Calculated properties

Q: What does PBEsol give for zinc-blende silicon carbide?
A: The energy relative to the Cm structure is -267.4 meV/atom.